Simulation summary

| formula | case | functional | remark | result |
|---|---|---|---|---|
| B32 LiGa | - | r²SCAN + Boltzmann transport with electron-phonon scattering | this method missed its lab check on Hall coefficients for a constant mean free path | normal Hall coefficient at 295 K (low field, negative for n-type conduction) 174 ×10⁻¹⁰ m³/C; phonon-limited μH(295 K) 460 cm² V⁻¹ s⁻¹ |
| clean Ru(0001) | reaction MoOF4 → MoOF3* + F*, surface cell area 1.01 nm² | optB88-vdW//r²SCAN+rVV10 | r2SCAN+rVV10 missed its lab check on barriers; a higher saddle may lie on the way | transition-state level, with the zero of energy at the separated reactants -1.74 eV |
| Pca2₁ HfO2 with Lu on 3.12% and Ta on 3.12% of the cation sites | 0 GPa, Hf30LuTaO64 quasirandom supercell, single configuration | r²SCAN+rVV10 | - | crystal density 10.544 g/cm³; effective polar phonon frequency 310 cm^-1 |
| Sr-substituted m-phase ZrO2 (P21/c) with a Sr cation fraction of 6.25% and a compensating O-vacancy fraction of 3.12% | 0 GPa, Zr30Sr2O62 quasirandom supercell, single configuration | DFT-r2SCAN | not checked against measurements | short lattice constant of the pseudocubic cell 5.183 Å; pseudocubic lattice parameter bpc, with apc ≤ bpc ≤ cpc 5.228 Å; largest pseudocubic lattice parameter 5.367 Å |
| La-doped tetragonal (P42/nmc) Hf0.5Zr0.5O2 with La on 12.5% of cation sites and compensating vacancies on 3.12% of O sites | epitaxial constraint: polar phase (001), biaxial strain +2%, orientation of lowest energy for this phase, 1 SQS, Hf14Zr14La4O62 | DFT-PBEsol | not checked against measurements; the tetragonal cell is distorted, and is tetragonal only on average | average ion-clamped dielectric constant ε∞ 5.21 |
| the sublimation AlCl3(s) → AlCl3(g) | layered structure, space group C2/m, 2 formula units per primitive cell | PBE0-D4//rev-vdW-DF2 | the same calculation in rev-vdW-DF2 missed its lab check on differences between like compounds | static-lattice sublimation energy 136.3 kJ/mol; ΔH_subl at T = 298 K 132.1 kJ/mol; D4 dispersion correction to the static sublimation energy 69.6 kJ/mol |
| gas-phase ion-pair formation e⁻ + AlH3(PMe3) → AlH2(PMe3)⁺ + H⁻ + e⁻ | - | PBE0-D3(BJ)//ωB97X-D3(BJ) | not checked against measurements | minimum energy thermochemically required for the reaction at 0 K 8.14 eV |
| bixbyite In2O3 | N(i) center, charge 0, spin 1/2, about C1 symmetry, nucleus: In with 5 O at 2.11 to 2.21 Å and 1 N at 2.40 Å, 2.4 Å from the atom with the most spin | r²SCAN on HSE06 geometries | - | net spin within the atom's Voronoi cell 0.028 electrons |
| diamond cubic Si | Au(Si)-H(i) pair, charge +1, spin 1/2, about C1 symmetry, nucleus: Si with 4 Si at 2.36 to 2.37 Å, 3.8 Å from the atom with the most spin | DD-PBE0 on HSE06 geometries | the isotropic part lacks core polarization | A_iso(²⁹Si) -13.3 MHz; axial spin-dipolar term b of the ²⁹Si A-tensor (A∥ = a_iso + 2b) -3.84 MHz |
| amorphous InGaZnO4 quenched at 270 K/ps | Zn atom (bonded to 3 O; 3.05 Å from the defect) at an O vacancy holding two H (charge +2; as one H on metal and a hydroxyl; the missing O was bonded to 1 In, 1 Ga and 2 Zn; nearest metals Ga at 1.8 Å, Zn at 2.1 Å, In at 2.3 Å, Zn at 2.5 Å and Zn at 3.3 Å) | LAK on r²SCAN geometries | such values missed their lab check; a learned potential made the glass | nuclear quadrupole coupling constant C_Q of ⁶⁷Zn 48.7 MHz |
| a-In-Ga-O (cation ratio In:Ga = 1:1) | O atom (neighbours In at 2.17 Å (which has 5 O), In at 2.17 Å (5 O), In at 2.19 Å (6 O), In at 2.31 Å (6 O)), non-defective cell, melt-quench realization 4, spectrum broadened by 1 eV, photon energies calibrated using the experimental ZnO peak | r²SCAN with half a core hole | not checked against measurements; a learned potential made the glass | X-ray absorption cross-section σ at O K-edge peak 1 of 2 1.20 Mb; oxygen K-edge photoabsorption cross section at peak 2 of 2 1.10 Mb |
| isolated system of one neutral calcium atom and one neutral rubidium atom | lowest-lying state found, measured from the free-atom dissociation limit | scalar-relativistic Hartree-Fock | not checked against measurements | interaction energy at a separation of 0.6 Å 779.0 eV; interaction energy at a separation of 0.7 Å 493.9 eV; interaction energy at a separation of 0.8 Å 327.4 eV; interaction energy at a separation of 0.9 Å 218.9 eV; interaction energy at a separation of 1 Å 147.6 eV; interaction energy at a separation of 1.1 Å 104.1 eV |